First-principles data

TaC [#194], ion: Cu, by: interstitial, directions: 1 by a learned potential (on structures that it relaxed and DFT didn't) => Cu interstitial migration barrier (MLIP) 1.84 eV
Ti₂Ta₃Si₃ [#193], ion: Cu, by: interstitial by the learned potential PET-OMat (on structures that it relaxed and DFT didn't) => Cu interstitial migration barrier (MLIP) 1.42 eV
WC-type MoP, ion: Cu, by: interstitial by the learned potential PET-MAD (on structures that it relaxed and DFT didn't) => Cu interstitial migration barrier (MLIP) 1.79 eV, Em (Cu_i, 3D, MLIP) 2.15 eV
ReOsIr [#62], ion: Cu, by: interstitial by the learned potential PET-MAD (on structures that it relaxed and DFT didn't) => Cu interstitial migration barrier (MLIP) 0.68 eV, Em (Cu_i, 3D, MLIP) 0.96 eV
Nb₂N₃ [#62], ion: Cu, by: interstitial by the learned potential PET-MAD (on structures that it relaxed and DFT didn't) => Cu interstitial migration barrier (MLIP) 2.84 eV, Em (Cu_i, 3D, MLIP) 4.38 eV